Crystal & Symmetry & experiment & Theory & Result \\
\hline
Ga$_2$AlInSb$_4$ & Amm2 & - & LDA & ΔE$_f$ -0.12 eV per atom \\
TlBiS2 & R-3m & band gap = 0.4 eV & AM05 & calculated band gap E$_g$ 0.32 eV \\